According to SevenNet-0+D3(BJ) (machine-learned potential), monoclinic Al₂As₅B₂In(0 1 0) surface (#8) (7.5 Å film) has an E_surf of 0.65 J/m2.
At the DFT-LDA level, orthorhombic AsBaIn(1 0 0) surface (#62) (7.8 Å film) (remark: doubtful: it includes the strain energy of another functional's geometry) shows an E_surf of 0.80 J/m2.
At the r2SCAN meta-GGA level, orthorhombic aluminum arsenate(1 0 0) surface (#65) (9.0 Å film) shows an E_surf of 2.62 J/m2.
According to r2SCAN meta-GGA, rhombohedral Au₂Co₃Ta₂(0001) surface (#166) (6.6 Å film) (remark: doubtful: the reference from which the result counts may be unsound) has an E_surf of 1.13 J/m2.